{"formula": "Pca2_1 Hf₀.₅Zr₀.₅O₂ (100) slab in vacuum (6 cation layers)", "case": "polar axis c, Hf and Zr in alternate planes, 1×2 cell, bare, doped with 2 N for O and 1 O vacancy per 51 Å² cell, dopants in the middle layers", "xc": "r²SCAN+rVV10", "remark": "not checked against measurements; the doped film is only metastable; the k-mesh can miss a band edge", "ionisation energy (face with the higher vacuum level before doping) [eV]": 7.13, "ionisation energy (face with the lower vacuum level before doping) [eV]": 7.16, "electron affinity (face with the higher vacuum level before doping) [eV]": 3.55, "electron affinity (face with the lower vacuum level before doping) [eV]": 3.58, "calculated E_gap (counting any surface states) [eV]": 3.58}
{"formula": "Pca2_1 HfO₂ (011) slab in vacuum (8 cation layers)", "case": "top and bottom surfaces each losing 1 O per 37 Å² cell and gaining 2 F per O lost, polar direction c", "xc": "r²SCAN+rVV10", "remark": "the same calculation in HSE06 missed its lab check; it may have no barrier to the lower form; only metastable; the k-mesh can miss a band edge", "E_vac − E_VBM(bulk) at the positive polar surface [eV]": 7.54, "bulk-referenced IP on the negative side of the polarization [eV]": 8.85}
{"formula": "slab model of the cubic ZrO₂ (100) surface (Fm-3m, free-standing, 6 cation layers)", "case": "bare slab, symmetry preserved", "xc": "r²SCAN+rVV10", "remark": "not checked against measurements; keeps its phase only while its symmetry is held; the k-mesh can miss a band edge", "two-surface average ionization energy (IE) [eV]": 6.97, "Eea averaged over the two sides [eV]": 4.25, "calculated E_gap (counting any surface states) [eV]": 2.72}
{"formula": "free-standing (110) film of 10 cation layers cut from zinc blende (F-43m) AlN", "case": "4.4 × 4.4 × 4.4 Å cell setting, 2×2 lateral supercell, uptake of 3 H₂O per 54 Å² of each surface", "xc": "one-shot HSE06 on r²SCAN+rVV10 orbitals and geometries", "remark": "this method missed its lab check; sensitive to the arrangement of H; the k-mesh can miss a band edge", "bulk-referenced ionization potential (average of the two surfaces) [eV]": 7.07}